Computed values

When TiFe4Al8 (space group I4/mmm) (at 5 GPa) is calculated with MACE-MPA-0 (machine-learned potential), the isotropic shear modulus μ (Hill approximation) is 91.78 GPa, the Hill-averaged Young's modulus is 229.5 GPa, the single-crystal elastic constant C11 is 303.6 GPa, the single-crystal elastic constant C12 is 46.04 GPa, the single-crystal elastic constant C13 is 86.07 GPa and the single-crystal elastic constant C33 is 343.2 GPa. We ran PET-OMat-S (machine-learned potential) on tetragonal ScTi4Mg5 (space group P4/mmm) and found that its isotropic shear modulus μ (Hill approximation) is 31.48 GPa, its Hill-averaged Young's modulus is 80.82 GPa, its single-crystal elastic constant C11 is 111.2 GPa, its single-crystal elastic constant C12 is 46.00 GPa, its single-crystal elastic constant C13 is 41.81 GPa and its single-crystal elastic constant C33 is 85.05 GPa. When cubic CoFe7 (space group Fm-3m) is calculated with EAM (force field) (remark: doubtful: the cell is unstable against strain in DFT), the isotropic shear modulus μ (Hill approximation) is 28.85 GPa, the Hill-averaged Young's modulus is 79.96 GPa, the single-crystal elastic constant C11 is 119.4 GPa, the single-crystal elastic constant C12 is 115.5 GPa, the single-crystal elastic constant C44 is 87.00 GPa and the Poisson's ratio from the Hill-averaged bulk and shear moduli is 0.386. We ran PET-OMat-S (machine-learned potential) on orthorhombic CrPt3 (space group Pmmn) (remark: not the ground state) and found that its isotropic shear modulus μ (Hill approximation) is 59.61 GPa, its Hill-averaged Young's modulus is 156.2 GPa, its Poisson's ratio from the Hill-averaged bulk and shear moduli is 0.310, its longitudinal acoustic velocity (polycrystalline average) is 3.497 km s⁻¹, its polycrystalline transverse sound velocity is 1.834 km s⁻¹ and its Debye temperature (elastic) is 248.1 K. When tetragonal MgPbSe2 (space group P4/mmm) is calculated with BEEF-vdW, the isotropic shear modulus μ (Hill approximation) is 29.76 GPa, the Hill-averaged Young's modulus is 74.09 GPa, the single-crystal elastic constant C11 is 86.41 GPa, the single-crystal elastic constant C12 is 41.76 GPa, the single-crystal elastic constant C13 is 16.91 GPa and the single-crystal elastic constant C33 is 111.3 GPa. When CuSnSb (space group F-43m) is calculated with GGA-PBEsol, the isotropic shear modulus μ (Hill approximation) is 15.75 GPa, the Hill-averaged Young's modulus is 44.13 GPa, the single-crystal elastic constant C11 is 129.8 GPa, the single-crystal elastic constant C12 is 46.89 GPa, the single-crystal elastic constant C44 is 7.11 GPa and the Poisson's ratio from the Hill-averaged bulk and shear moduli is 0.401. When Pb3S2Se (space group C2/c) is calculated with GGA-PBEsol, the isotropic shear modulus μ (Hill approximation) is 31.63 GPa, the Hill-averaged Young's modulus is 80.19 GPa, the Poisson's ratio from the Hill-averaged bulk and shear moduli is 0.268, the longitudinal acoustic velocity (polycrystalline average) is 3.541 km s⁻¹ and the polycrystalline transverse sound velocity is 1.995 km s⁻¹. We ran MACE-MPA-0 (machine-learned potential) on tetragonal Ba2CuO2Cl2 (space group I4/mmm) and found that its isotropic shear modulus μ (Hill approximation) is 22.57 GPa, its Hill-averaged Young's modulus is 56.09 GPa, its single-crystal elastic constant C11 is 98.59 GPa, its single-crystal elastic constant C12 is 47.41 GPa, its single-crystal elastic constant C13 is 21.07 GPa and its single-crystal elastic constant C33 is 28.66 GPa. We ran LDA on cubic Pb2AlNbO6 (space group Fm-3m) and found that its isotropic shear modulus μ (Hill approximation) is 102.0 GPa, its Hill-averaged Young's modulus is 261.6 GPa, its single-crystal elastic constant C11 is 317.5 GPa, its single-crystal elastic constant C12 is 141.0 GPa and its single-crystal elastic constant C44 is 112.4 GPa. We ran rVV10+U on cubic NpO2 (space group Fm-3m) (remark: doubtful) and found that its isotropic shear modulus μ (Hill approximation) is 78.37 GPa, its Hill-averaged Young's modulus is 207.8 GPa, its single-crystal elastic constant C11 is 369.2 GPa, its single-crystal elastic constant C12 is 113.6 GPa, its single-crystal elastic constant C44 is 55.86 GPa and its Poisson's ratio from the Hill-averaged bulk and shear moduli is 0.326. We ran GGA-PBEsol on rhombohedral Sc4RuNi2Zn (space group R-3m) and found that its isotropic shear modulus μ (Hill approximation) is 52.70 GPa, its Hill-averaged Young's modulus is 137.1 GPa, its single-crystal elastic constant C11 is 185.7 GPa, its single-crystal elastic constant C12 is 85.25 GPa, its single-crystal elastic constant C13 is 76.15 GPa and its single-crystal elastic constant C33 is 187.9 GPa. We ran PET-OMat-S (machine-learned potential) on tetragonal HfNiC2 (space group P4/nmm) and found that its isotropic shear modulus μ (Hill approximation) is 114.9 GPa, its Hill-averaged Young's modulus is 295.0 GPa, its single-crystal elastic constant C11 is 375.1 GPa, its single-crystal elastic constant C12 is 170.2 GPa, its single-crystal elastic constant C13 is 119.2 GPa and its single-crystal elastic constant C33 is 488.0 GPa.